DFT results

Calculations on tetragonal Ni3Pd3CoMn (P-4m2, No. 115) with GGA-PBE yield a volume of 13.1 Å³ per atom.
Calculations on monoclinic ZrNa4CO6 (C2, No. 5) (+3% biaxial strain in the (010) plane) with GGA-PBE yield a volume of 15.1 Å³ per atom.
With PET-MAD-S 1.6 (machine-learned potential), we obtain for tetragonal HfAl2BaO6 (P4/mmm, No. 123) (at 5 GPa) a volume of 10.2 Å³ per atom.
Calculations on monoclinic ZnHgCd4S6 (Cm, No. 8) (at 1 GPa) with SevenNet-0 (machine-learned potential) yield a volume of 24.9 Å³ per atom.